the reaction cyclo[C(CH2CH3)CH2CH2CH2CH2CH]* → cyclo[C(CH2CH3)CH2CH2CH2CHCH]* + H* on Ru(0001) was studied in RPBE//rev-vdW-DF2 (remark: the reactant is unbound in this method, so this means little), where its forward activation barrier from the adsorbed reactant equals 0.22 eV.
the reaction Ir(cod)(Cp)* → Ir(Cp)* + cod* on Ir(111) (cod: 1,5-cyclooctadiene) was studied in RPBE//rev-vdW-DF2 (remark: DFT didn't follow the whole path; the reactant is unbound in this method, so this means little), where its forward activation barrier from the adsorbed reactant equals 2.17 eV.
MoH* dissociation to Mo* and H* on the Mo(321) surface was studied in optB88-vdW//rev-vdW-DF2 (remark: the same calculation in rev-vdW-DF2 missed its lab check), where its forward activation barrier from the adsorbed reactant equals 0.12 eV.
Within RPBE//rev-vdW-DF2, the CHNH(a) → HCN(a) + H(a) step on the C49-TiSi2(021) slab terminated by Si (bulk cell with a < c < b) is found to have a forward activation barrier from the adsorbed reactant of 1.05 eV.
Within rev-vdW-DF2, MoO(NH)(OH)* → MoO(OH)* + NH* on the Mo/N-terminated β-Mo2N(001) surface (remark: this method missed its lab check) is found to have a forward activation barrier from the adsorbed reactant of 0.86 eV.
Within optB88-vdW//rev-vdW-DF2, the reaction Al(EtCp)* → Al* + (EtCp)* on Al-terminated RuAl(100) (remark: the same calculation in rev-vdW-DF2 missed its lab check; DFT didn't follow the whole path) is found to have a forward activation barrier from the adsorbed reactant of 0.23 eV and an ETS relative to the gas-phase reactant of -0.80 eV.
Within r2SCAN+rVV10//rev-vdW-DF2, dissociation of adsorbed AlH2(N(CH3)2) into adsorbed AlH(N(CH3)2) and an adsorbed H atom on the (110) surface of W (remark: the same calculation in rev-vdW-DF2 missed its lab check) is found to have a forward activation barrier from the adsorbed reactant of 0.04 eV and an ETS relative to the gas-phase reactant of -3.93 eV.
CH2COH(a) → CHCOH(a) + H(a) on the Rh(111) facet was studied in RPBE//rev-vdW-DF2, where its forward activation barrier from the adsorbed reactant equals 0.32 eV.